Formula & Symmetry & System & Method & Result \\
\hline
Al$_{2}$Ga$_{3}$As$_{2}$Sb$_{3}$ (010) surface & Cm, no. 8 & 6.3 Å film & GGA-PBEsol & average nearest-neighbor distance 2.515 Å; z$_{max}$ − z$_{min}$ of the slab's atomic positions 4.854 Å; minimum distance between any two atoms 2.433 Å \\
WSTe & P6$_{3}$mc, no. 186 & isolated sheet, 3 layers & PBE+D3(BJ) & average nearest-neighbor distance 2.524 Å; vertical distance between the top and bottom atoms 16.34 Å; average interlayer distance d 6.467 Å \\
L12 PdCu3 & Pm-3m & (111) surface, 10.6 Å film & GGA-PBEsol & average nearest-neighbor distance 2.555 Å; z$_{max}$ − z$_{min}$ of the slab's atomic positions 8.469 Å; minimum distance between any two atoms 2.532 Å \\
CrO2 & - & (001) film, about 7 Å thick, with S for the outermost O & GGA-PBEsol & average nearest-neighbor distance 1.875 Å; vertical distance between the top and bottom atoms 7.414 Å; shortest interatomic distance between a substituted site and the remainder of the film 2.046 Å \\
AlAg & - & thin (11-20)-oriented layer, about 9 Å thick, with Ga for the outermost Al & GGA-PBE & average nearest-neighbor distance 2.730 Å; vertical distance between the top and bottom atoms 7.566 Å; shortest interatomic distance between a substituted site and the remainder of the film 2.722 Å \\
ZrN (10-10) surface & P6$_{3}$/mmc, no. 194 & 8.2 Å film & GGA-PBEsol & average nearest-neighbor distance 2.231 Å; z$_{max}$ − z$_{min}$ of the slab's atomic positions 6.708 Å; minimum distance between any two atoms 2.170 Å \\
SnPbO$_{2}$ & P2$_{1}$/m, no. 11 & isolated sheet, 1 layer & rev-vdW-DF2 & average nearest-neighbor distance 2.219 Å; vertical distance between the top and bottom atoms 2.485 Å; unit cell dimension a 4.111 Å; b-axis length 7.360 Å \\
hexagonal La$_{2}$O$_{3}$ (0001) surface & P-3m1, no. 164 & 6.0 Å film & r²SCAN & average nearest-neighbor distance 2.424 Å; z$_{max}$ − z$_{min}$ of the slab's atomic positions 4.219 Å; minimum distance between any two atoms 2.349 Å \\
ZrTiTe$_{4}$ & P2/m, no. 10 & isolated sheet, 2 layers & rev-vdW-DF2 & average nearest-neighbor distance 2.809 Å; vertical distance between the top and bottom atoms 10.26 Å; average interlayer distance d 6.644 Å \\
WTaO$_{4}$ (010) surface & Cmmm, no. 65 & 14.2 Å film & GGA-PBE & average nearest-neighbor distance 1.985 Å; z$_{max}$ − z$_{min}$ of the slab's atomic positions 13.90 Å; minimum distance between any two atoms 1.869 Å \\
anosovite-type Ta$_{3}$N$_{5}$ (001) surface & - & 5.2 Å film & GGA-PBE & average nearest-neighbor distance 1.942 Å; z$_{max}$ − z$_{min}$ of the slab's atomic positions 4.185 Å; minimum distance between any two atoms 1.886 Å \\
NiPdSi$_{2}$ (110) surface & Pmm2, no. 25 & 4.6 Å film & r²SCAN & average nearest-neighbor distance 2.335 Å; z$_{max}$ − z$_{min}$ of the slab's atomic positions 2.603 Å; minimum distance between any two atoms 2.263 Å \\
Au & Fm-3m & (111) surface, 4.7 Å film & GGA-PBEsol & average nearest-neighbor distance 2.886 Å; z$_{max}$ − z$_{min}$ of the slab's atomic positions 2.453 Å; minimum distance between any two atoms 2.886 Å \\
Mo$_{3}$TaSe$_{8}$ & Cm, no. 8 & isolated sheet, 1 layer & r²SCAN+D3(BJ) & average nearest-neighbor distance 2.534 Å; vertical distance between the top and bottom atoms 3.338 Å; unit cell dimension a 3.354 Å; b-axis length 11.61 Å \\
MoTiCS (11-20) surface & P-6m2, no. 187 & 8.0 Å film & GGA-PBE & average nearest-neighbor distance 2.154 Å; z$_{max}$ − z$_{min}$ of the slab's atomic positions 9.172 Å; minimum distance between any two atoms 1.974 Å \\
Sc$_{5}$YN$_{6}$ (010) surface & Cmmm, no. 65 & 20.4 Å film & r²SCAN & average nearest-neighbor distance 2.231 Å; z$_{max}$ − z$_{min}$ of the slab's atomic positions 18.39 Å; minimum distance between any two atoms 2.178 Å \\
Ti$_{2}$CSi (100) surface & Imm2, no. 44 & 8.8 Å film & GGA-PBEsol & average nearest-neighbor distance 2.087 Å; z$_{max}$ − z$_{min}$ of the slab's atomic positions 7.804 Å; minimum distance between any two atoms 1.904 Å \\
Bi$_{2}$SbAsSe$_{3}$Te$_{3}$ & - & isolated sheet & GGA-PBEsol & average nearest-neighbor distance 2.816 Å; vertical distance between the top and bottom atoms 7.298 Å; unit cell dimension a 4.105 Å; b-axis length 7.133 Å; average bond length from Sb to its 6 closest atoms 2.965 Å; average bond length from As to its 6 closest atoms 2.822 Å \\
GaSb (100) surface & I-4m2, no. 119 & 10.9 Å film & r²SCAN & average nearest-neighbor distance 2.883 Å; z$_{max}$ − z$_{min}$ of the slab's atomic positions 9.570 Å; minimum distance between any two atoms 2.882 Å \\
orthorhombic NiGe (010) surface & - & 3.4 Å film & LDA & average nearest-neighbor distance 2.328 Å; z$_{max}$ − z$_{min}$ of the slab's atomic positions 2.592 Å; minimum distance between any two atoms 2.328 Å \\
Fe$_{2}$GeSi (100) surface & P2$_{1}$, no. 4 & 13.7 Å film & GGA-PBE & average nearest-neighbor distance 2.346 Å; z$_{max}$ − z$_{min}$ of the slab's atomic positions 12.62 Å; minimum distance between any two atoms 2.306 Å \\
AlIn$_{2}$SbAs$_{2}$ (11-20) surface & P3m1, no. 156 & 8.7 Å film & GGA-PBE & average nearest-neighbor distance 2.601 Å; z$_{max}$ − z$_{min}$ of the slab's atomic positions 7.799 Å; minimum distance between any two atoms 2.453 Å \\
monoclinic MoTe$_{2}$ & - & isolated sheet, 3 layers & PBE+D3(BJ) & average nearest-neighbor distance 2.731 Å; vertical distance between the top and bottom atoms 17.46 Å; average interlayer distance d 6.673 Å \\
BiNa$_{3}$O$_{4}$ (100) surface & I-42m, no. 121 & 13.1 Å film & r²SCAN & average nearest-neighbor distance 2.090 Å; z$_{max}$ − z$_{min}$ of the slab's atomic positions 12.26 Å; minimum distance between any two atoms 1.980 Å \\
CoCuAs4 & P-1 & (110) surface, 5.8 Å film & GGA-PBE & average nearest-neighbor distance 2.317 Å; z$_{max}$ − z$_{min}$ of the slab's atomic positions 3.889 Å; minimum distance between any two atoms 2.266 Å \\
GdCl3 & P63/m & (0001) surface, 8.1 Å film & GGA-PBE & average nearest-neighbor distance 2.713 Å; z$_{max}$ − z$_{min}$ of the slab's atomic positions 6.679 Å; minimum distance between any two atoms 2.686 Å \\
ZrTiSi4 & F222 & (110) surface, 8.5 Å film & GGA-PBEsol & average nearest-neighbor distance 2.541 Å; z$_{max}$ − z$_{min}$ of the slab's atomic positions 7.580 Å; minimum distance between any two atoms 2.458 Å \\
ZnIr$_{2}$Si$_{2}$ (0001) surface & P-3m1, no. 164 & 16.5 Å film & GGA-PBE & average nearest-neighbor distance 2.428 Å; z$_{max}$ − z$_{min}$ of the slab's atomic positions 14.44 Å; minimum distance between any two atoms 2.384 Å \\
pyrite-type SnO$_{2}$ (001) surface & Pa-3, no. 205 & 10.2 Å film & GGA-PBEsol & average nearest-neighbor distance 2.038 Å; z$_{max}$ − z$_{min}$ of the slab's atomic positions 9.421 Å; minimum distance between any two atoms 1.979 Å \\
NbTa$_{2}$Ge$_{6}$ & - & thin (001)-oriented layer, about 14 Å thick ({0001} on the underlying hexagonal axes), with W for the outermost Ta & GGA-PBE & average nearest-neighbor distance 2.600 Å; vertical distance between the top and bottom atoms 11.75 Å; shortest interatomic distance between a substituted site and the remainder of the film 2.499 Å \\
Al$_{3}$Cu (110) surface & P4/mmm, no. 123 & 5.9 Å film & GGA-PBEsol & average nearest-neighbor distance 2.623 Å; z$_{max}$ − z$_{min}$ of the slab's atomic positions 4.192 Å; minimum distance between any two atoms 2.500 Å \\
Ag$_{2}$S (100) surface & Cmcm, no. 63 & 7.0 Å film & GGA-PBEsol & average nearest-neighbor distance 2.404 Å; z$_{max}$ − z$_{min}$ of the slab's atomic positions 6.109 Å; minimum distance between any two atoms 2.346 Å \\